First-principles data

With CHGNet 0.3.0 (machine-learned potential), we obtain for HfWO<sub>5</sub> (Pm, No. 6) ((100) biaxial strain, ε = -3%) an energy relative to the unstrained structure of 19.45 meV atom⁻¹ and a half-trace of the in-plane stress tensor (compression negative) of -7.714 GPa.
Calculations on TiNb<sub>2</sub>N<sub>3</sub> (P4/mmm, No. 123) (applied [110]–[001] shear of +3.38%) with PET-OMAD-S (machine-learned potential) yield an energy relative to the unstrained structure of 3.887 meV atom⁻¹ and a shear stress σ<sub>s</sub> of 3.439 GPa.
Calculations on CuAu-ordered InGaSb<sub>2</sub> with r²SCAN yield a lowest zone-center optical phonon frequency (negative if imaginary) of 36.31 1/cm.
With r²SCAN, we obtain for CoAuZn3 (P3m1) a N(E) within ~0.2 eV of E<sub>F</sub> of 0.580 states/eV per atom.
Calculations on In2Ga2SeTe3 (Fmm2) (at 4.5 GPa) with GGA-PBE yield a volume per atom of 26.2 Å³/atom.
With GGA-PBEsol, we obtain for KGeAsF2 (P-6m2) (at 1.5 GPa) a computed E<sub>gap</sub> of 0.00 eV.
With PET-OMat-S (machine-learned potential), we obtain for Sn2GeSi5 (Cmm2) a volume per atom of 24.2 Å³/atom.
With PBE+U, we obtain for SrMn<sub>2</sub>Sb<sub>2</sub>O<sub>7</sub> (R32, No. 155) a highest spin moment of any atom of 4.050 Bohr magnetons.